| compound | method | E_form [eV/atom] |
|---|---|---|
| erbium aluminum garnet (Al5Er3O12) | B3LYP | -3.66 |
| olivine Cd2GeO4 | HSE06 hybrid DFT | -1.42 |